Within HISS, C on Si's site next to interstitial Cu in diamond cubic Si (Fd-3m) (net spin 0 μB at charge +1 and 1 μB at charge 0) (remark: one charge is never the lowest (negative U); the pair isn't bound at some charges; such barriers missed their lab check, and real ones can be far lower) is found to have a Marcus barrier for conduction-band electron capture by the +1 charge state of 0.09 eV.
Within r²SCAN, the V_{C}–V_{Si} complex in 4H-carborundum (P63mc, no. 186) (on the hexagonal site of Si and the quasi-cubic site of C, net spin 2 μB at charge 0 and 1 μB at charge -1, in a metastable form at charge -1) (remark: the spin is unsure; such barriers missed their lab check, and real ones can be far lower) is found to have a Marcus barrier for conduction-band electron capture by the 0 charge state of 0.40 eV, a ΔEb for hole capture, q = -1 (classical, from potential energy curves along the configuration coordinate) of 1.72 eV and a Marcus barrier for valence-band hole capture by the -1 charge state of 1.49 eV.
An As_{O} center in α-quartz silicon(IV) oxide (P3221, no. 154) (net spin 1 μB at charge +2 and 0 μB at charge +1, in a metastable form at charge +2) was studied in r²SCAN (remark: the spin is unsure; a lower state was found; from an extrapolated curve; such barriers missed their lab check, and real ones can be far lower), where its Marcus barrier for valence-band hole capture by the +1 charge state equals 0.26 eV.
Within HISS, a vanadium atom occupying a silicon lattice site in β-trisilicon tetranitride (net spin 1 μB at charge 0 and 2 μB at charge -1) (remark: such barriers missed their lab check, and real ones can be far lower) is found to have a Marcus barrier for conduction-band electron capture by the 0 charge state of 2.45 eV, a ΔEb for hole capture, q = -1 (classical, from potential energy curves along the configuration coordinate) of 1.17 eV and a Marcus barrier for valence-band hole capture by the -1 charge state of 1.05 eV.
Within HISS, a Mn_{La} center in hexagonal lanthanum(III) oxide (net spin 3 μB at charge +1 and 4 μB at charge 0, in a metastable form at charge 0) (remark: one charge is never the lowest (negative U); the host also self-traps holes; such barriers missed their lab check, and real ones can be far lower) is found to have a Marcus barrier for valence-band hole capture by the 0 charge state of 0.00 eV.
A V_{O} center in monoclinic gallia (on the O site with 3 Ga neighbours at a mean 1.91 Å, net spin 0 μB at charge +2 and 1 μB at charge +1, in a metastable form at charge +2) was studied in r²SCAN (remark: one charge is never the lowest (negative U); one vibration describes it poorly; the host also self-traps holes; from an extrapolated curve; such barriers missed their lab check, and real ones can be far lower), where its Marcus barrier for valence-band hole capture by the +1 charge state equals 0.01 eV.
A vacancy of O next to interstitial H in bixbyite In2O3 (Ia-3) (net spin 1 μB at charge +2 and 0 μB at charge +1, in a metastable form at charge +2) was studied in HSE (remark: one charge is never the lowest (negative U); the pair isn't bound at some charges; one vibration describes it poorly; from an extrapolated curve; such barriers missed their lab check, and real ones can be far lower), where its Marcus barrier for conduction-band electron capture by the +2 charge state equals 0.14 eV.
A Co_{Hf} center in hafnium zirconate (Pc, no. 7) (net spin 5 μB at charge 0 and 4 μB at charge -1) was studied in HISS (remark: the same atoms are lower as another defect; a real capture probably passes through an excited state; the carrier changes its orbital on the way; such barriers missed their lab check, and real ones can be far lower), where its Marcus barrier for conduction-band electron capture by the 0 charge state equals 2.38 eV.
Within DD-r2SCAN, F on N's site next to a vacancy of Ga in wurtzite GaN (P63mc) (net spin 2 μB at charge +1 and 1 μB at charge 0) (remark: the spin is unsure; such barriers missed their lab check, and real ones can be far lower) is found to have a Marcus barrier for conduction-band electron capture by the +1 charge state of 1.15 eV.
Within DD-r2SCAN, a V_{Si} center in zinc-blende SiGe (F-43m, no. 216) (an ordered alloy, net spin 3 μB at charge -1 and 2 μB at charge -2) (remark: the spin is unsure; the carrier changes its orbital on the way; such barriers missed their lab check, and real ones can be far lower) is found to have a Marcus barrier for conduction-band electron capture by the -1 charge state of 0.01 eV and a Marcus barrier for valence-band hole capture by the -2 charge state of 0.71 eV.
Within HISS, a Pt_{Ga} center in ZB gallium monoarsenide (net spin 1 μB at charge 0 and 0 μB at charge -1) (remark: the spin is unsure; a lower electronic state was found; such barriers missed their lab check, and real ones can be far lower) is found to have a Marcus barrier for conduction-band electron capture by the 0 charge state of 0.69 eV and a Marcus barrier for valence-band hole capture by the -1 charge state of 0.51 eV.
A Mo_{i} center in monoclinic hafnium dioxide (P21/c, no. 14) (net spin 1 μB at charge -3 and 0 μB at charge -4) was studied in r²SCAN (remark: one charge is never the lowest (negative U); one charge would lose its carrier to a band; from an extrapolated curve; such barriers missed their lab check, and real ones can be far lower), where its Marcus barrier for conduction-band electron capture by the -3 charge state equals 0.36 eV.
A V_{N} center in wurtzite aluminium nitride (net spin 0 μB at charge +1 and 1 μB at charge 0) was studied in DD-r2SCAN (remark: such barriers missed their lab check, and real ones can be far lower), where its Marcus barrier for conduction-band electron capture by the +1 charge state equals 0.21 eV.
An Al_{C} center in cubic diamond (carbon) (net spin 2 μB at charge +1 and 1 μB at charge 0) was studied in HISS (remark: the carrier changes its orbital on the way; such barriers missed their lab check, and real ones can be far lower), where its Marcus barrier for valence-band hole capture by the 0 charge state equals 0.01 eV.
A N_{O} center in indium gallium zinc oxide (P2/m, no. 10) (with its cations ordered, on the O site with 2 Ga + 2 Zn neighbours at a mean 2.03 Å, net spin 2 μB at charge +1 and 1 μB at charge 0, in a metastable form at charge +1) was studied in HSE (remark: one charge is never the lowest (negative U); from an extrapolated curve; such barriers missed their lab check, and real ones can be far lower), where its Marcus barrier for conduction-band electron capture by the +1 charge state equals 1.28 eV, its ΔEb for hole capture, q = 0 (classical, from potential energy curves along the configuration coordinate) equals 0.05 eV and its Marcus barrier for valence-band hole capture by the 0 charge state equals 0.06 eV.
A Ru_{Al} center in corundum (aluminium oxide) (net spin 2 μB at charge +1 and 1 μB at charge 0) was studied in r²SCAN (remark: such barriers missed their lab check, and real ones can be far lower), where its Marcus barrier for valence-band hole capture by the 0 charge state equals 0.37 eV.